Computed values

1. one Zr atom on free-standing pristine monolayer 1H-MoS2: r2SCAN+rVV10 (remark: not checked against measurements; a trap on the path costs more to leave) trans-sheet penetration energy barrier measured from the as-landed position 2.63 eV
2. initially bare wurtzite ZnO(10-10), after adsorbing 4.5 H per nm², 1.34 nm² cell: r2SCAN+rVV10 (remark: from a provisional projection) initial mean ICOHP of intact O–Zn backbonds, surface O later bonded to 1 added H -2.56 eV, ICOHP_avg,after of retained O–Zn back bonds for surface O coordinated by 1 added H -1.57 eV
3. S substituting for Si at the coincidence interface of C54 TiSi2(001) with Ti-terminated TiN(111), 1.38 nm² per solute atom, 7:19 coincidence of surface unit cells, 4.2° in-plane rotation, strain in TiN of -3.1% and -3.6%, a-axis shortest and c-axis longest: RPBE (remark: the same calculation in r2SCAN missed its lab check; an idealized interface, with no sites tried inside the TiN; the host has moments that may be an artifact; the interface was relaxed in a higher electronic state; the conductor would break within itself first) ΔW_sep per solute atom (Rice-Wang), solute on the TiN fracture surface, negative for embrittlement -1.66 eV
4. a-InGaZnO (In:Ga:Zn = 2:2:1), O atom (bonded to 1 In, 2 Ga and 1 Zn; 3.44 Å from the defect) at interstitial H (charge +1; as a hydroxyl; nearest metals In at 2.3 Å, Ga at 2.6 Å, In at 2.6 Å, In at 2.7 Å and Ga at 2.9 Å): LAK on r2SCAN geometries (remark: such values missed their lab check; a learned potential made the glass) ¹⁷O QCC (C_Q) 2.98 MHz
5. Si2/t-MoSi2(112) (Si-terminated): optB88-vdW//rev-vdW-DF2 (remark: the same calculation in rev-vdW-DF2 missed its lab check; the surface itself rearranges) formation energy (reference species: SiH4(g), H2(g)) -0.22 eV
6. Si dangling bond with two C back-bonds and one N back-bond near the nitridated SiO2/4H-SiC(11-20) interface, 0.6 Å into the 4H-SiC from interface 2, total charge +1, reaction: Si-H + H on an anion → bare Si + H2: HISS (remark: one path at one site in one model; the same calculation in HSE06 missed its lab check) energy of the transition state relative to the neutral dangling bond alone, H2 in the gas and a hole at the valence edge of 4H-SiC -1.42 eV, energy of the final state relative to the neutral dangling bond alone, H2 in the gas and a hole at the valence edge of 4H-SiC -1.88 eV
7. amorphous TiO2 network, one H2 molecule, at the minimum-energy site of one simulation cell, centre 2.29 Å from the closest atom of the guest-free glass, closest contact H···O = 2.23 Å: PBE0-D3(BJ) on r2SCAN+rVV10 geometries (remark: not checked against measurements; a learned potential made the glass) incorporation energy E_inc (free-gas reference, negative means bound) 0.10 eV
8. wurtzite GaN doped with 8.33% B on the cation sites, (0001) film, -3% biaxial strain, one Ga44B4N48 SQS, single-domain: r2SCAN+rVV10 (remark: not checked against measurements; functionals disagree widely) 33 component of the piezoelectric stress tensor e 0.06 C/m2
9. O3 on Ni(111): RPBE//rev-vdW-DF2 (remark: the same calculation in rev-vdW-DF2 missed its lab check on binding energies; a stray imaginary mode, so a lower structure may lie near; some starts fell apart, so it may be short-lived) harmonic Gibbs free energy of adsorption at 10 Pa and 200 °C -0.80 eV, harmonic Gibbs free energy of adsorption at 10 Pa and 300 °C -0.56 eV, harmonic Gibbs free energy of adsorption at 10 Pa and 400 °C -0.32 eV
10. amorphous SiO2 with 4.1 OH groups/nm², Al atom (in C2H6Al; bonded to 2 C, and to 2 O of the surface) of reacted AlMe3 (split into C2H6Al (on O) and CH3 (on Si)), adsorbed at an areal density of 0.69/nm²: PBEsol ΔSCF on r2SCAN+rVV10 geometries (remark: its lab check passed, but had no case like this; one small patch, and a learned potential made the glass; the surface is metastable, as it has a lower form; its calibration, in a metal, may not carry over; other products may be lower) E_B(Al 2p3/2) (adsorbate-free surface E_vac = 0, calibrated to one experimental line) 78.96 eV
11. Cu in No. 225, cleavage along a (111) plane doped with Te at Cu sites, Γ_Te = 4.52 nm⁻² (1 per 4 primitive 2D cells), cell charge q = 0, cleaved between atomic planes spaced by 2.06 Å: PBEsol on rescaled r2SCAN geometries (remark: not checked against measurements) change in rigid work of separation per Te atom relative to the pure crystal -1.77 eV, ideal cleavage strength (rigid separation, estimated at the opening where the r2SCAN stress peaks) 15.1 GPa, relative change in peak traction compared with the pure crystal, estimated at the r2SCAN peak opening -36.2 %
12. a free-standing (100) film of 6 cation layers cut from polar orthorhombic (Pca21) Hf0.5Zr0.5O2, polar axis c, Hf and Zr in alternate planes, bare: r2SCAN+rVV10 (remark: the same calculation in HSE06 missed its lab check; the k-mesh can miss a band edge) ionization energy from the bulk VBM at the positive polar surface 7.79 eV, ionization energy (IE) from the bulk VBM at the face with negative polarization charge 7.98 eV